1. Rb$_{2}$B$_{2}$SeS$_{5}$ in P2$_{1}$: PW91 (remark: doubtful: it includes the strain energy of another functional's geometry) mixing energy relative to RbBSe$_{3}$ and RbBS$_{3}$ in the P21/c structure -6.337 meV/atom